First-principles data

| crystal | case | theory | remark | result |
|---|---|---|---|---|
| single gas-phase pair of neutral Kr atoms | lowest electronic state found, relative to the separated-atom limit | scalar-relativistic PBE0 | the same calculation in r2SCAN missed its lab check on noble gases' repulsion below 80 eV | V(r = 1.3 Å) 64.36 eV; V(r = 1.4 Å) 47.31 eV; V(r = 1.5 Å) 35.53 eV; V(r = 1.6 Å) 27.03 eV; V(r = 1.8 Å) 15.13 eV; V(r = 2 Å) 8.382 eV |
| isolated system of one neutral carbon atom and one neutral manganese atom | lowest electronic state found, relative to the separated-atom limit | scalar-relativistic CCSD(T) | not checked against measurements | V(r = 0.8 Å) 54.31 eV; V(r = 0.9 Å) 29.15 eV; V(r = 1 Å) 15.21 eV; V(r = 1.1 Å) 7.230 eV; V(r = 1.2 Å) 2.568 eV; V(r = 1.3 Å) -0.114 eV |
| an isolated pair of neutral Ne and Cr atoms | lowest electronic state found, relative to the separate atoms | scalar-relativistic CCSD(T) | not checked against measurements | V(r = 0.4 Å) 1013.8 eV; V(r = 0.45 Å) 712.8 eV; V(r = 0.5 Å) 509.6 eV; V(r = 0.6 Å) 277.4 eV; V(r = 0.7 Å) 164.8 eV; V(r = 0.8 Å) 105.8 eV |
| isolated system of one neutral strontium atom and one neutral molybdenum atom | lowest electronic state found, relative to the separated-atom limit | scalar-relativistic LDA | not checked against measurements; the basis may hold a barely bound electron too tightly | V(r = 0.35 Å) 6558.9 eV |
| isolated system of one neutral chromium atom and one neutral osmium atom | lowest electronic state found, relative to the separated-atom limit | scalar-relativistic Hartree-Fock | not checked against measurements; lacks spin-orbit coupling, which matters here | V(r = 1.6 Å) 9.940 eV; V(r = 1.8 Å) 5.045 eV; V(r = 2 Å) 2.686 eV |
| isolated system of one neutral scandium atom and one neutral tin atom | lowest electronic state found, relative to the separated-atom limit | scalar-relativistic CCSD(T) | not checked against measurements | V(r = 0.3 Å) 7038.5 eV; V(r = 0.35 Å) 4743.4 eV; V(r = 0.4 Å) 3328.8 eV; V(r = 0.45 Å) 2414.7 eV; V(r = 0.5 Å) 1803.8 eV; V(r = 0.6 Å) 1031.5 eV |
| an isolated pair of neutral V and Co atoms | lowest electronic state found, relative to the separate atoms | scalar-relativistic MP2 | not checked against measurements | V(r = 0.25 Å) 6924.9 eV; V(r = 0.3 Å) 4432.9 eV; V(r = 0.4 Å) 2116.4 eV; V(r = 0.45 Å) 1535.7 eV; V(r = 0.5 Å) 1076.8 eV; V(r = 0.6 Å) 539.3 eV |
| isolated system of one neutral neon atom and one neutral iron atom | lowest electronic state found, relative to the separated-atom limit | scalar-relativistic CCSD(T) | not checked against measurements | V(r = 1.6 Å) 3.114 eV; V(r = 1.8 Å) 1.566 eV; V(r = 2 Å) 0.914 eV; V(r = 2.2 Å) 0.578 eV; V(r = 2.4 Å) 0.360 eV; V(r = 2.6 Å) 0.218 eV |
| isolated system of one neutral fluorine atom and one neutral selenium atom | lowest electronic state found, relative to the separated-atom limit | scalar-relativistic Hartree-Fock | not checked against measurements | V(r = 0.45 Å) 850.4 eV; V(r = 0.5 Å) 626.2 eV; V(r = 0.6 Å) 363.7 eV; V(r = 0.7 Å) 219.6 eV; V(r = 0.8 Å) 128.5 eV; V(r = 0.9 Å) 73.12 eV |
| isolated system of one neutral lithium atom and one neutral bromine atom | lowest electronic state found, relative to the separated-atom limit | scalar-relativistic LDA | not checked against measurements | V(r = 0.1 Å) 7367.0 eV; V(r = 0.125 Å) 5116.6 eV; V(r = 0.15 Å) 3706.4 eV; V(r = 0.2 Å) 2115.8 eV; V(r = 0.25 Å) 1322.3 eV; V(r = 0.3 Å) 890.8 eV |
| isolated system of one neutral rubidium atom and one neutral yttrium atom | lowest electronic state found, relative to the separated-atom limit | scalar-relativistic Hartree-Fock | not checked against measurements | V(r = 0.7 Å) 725.2 eV; V(r = 0.8 Å) 462.9 eV; V(r = 0.9 Å) 308.4 eV; V(r = 1 Å) 210.2 eV; V(r = 1.1 Å) 145.8 eV; V(r = 1.2 Å) 102.0 eV |
| an isolated pair of neutral Al and Ge atoms | lowest electronic state found, relative to the separate atoms | scalar-relativistic r2SCAN | not checked against measurements | V(r = 0.5 Å) 828.0 eV; V(r = 0.6 Å) 484.8 eV; V(r = 0.7 Å) 281.1 eV; V(r = 0.8 Å) 165.6 eV; V(r = 0.9 Å) 101.7 eV; V(r = 1 Å) 65.34 eV |